[r²SCAN+rVV10] SnTaPt2Se8 (P2/m): formation energy from the elements = -0.50 eV atom⁻¹
[DFT (PBEsol)] FeCu2Al4 (R3m): formation energy from the elements = -0.25 eV atom⁻¹